First-principles data

With r²SCAN+rVV10//rev-vdW-DF2, we obtain for the elementary step Ir(CH<sub>2</sub>CHCH<sub>2</sub>)<sub>2</sub>* + O* → Ir(CH<sub>2</sub>CHCH<sub>2</sub>)(CH<sub>2</sub>CCH<sub>2</sub>)* + OH* on Ir(111) (remark: the same calculation in rev-vdW-DF2 missed its lab check) an E<sub>TS</sub> − E<sub>IS</sub>, with the reactants adsorbed separately as the initial state of 1.26 eV.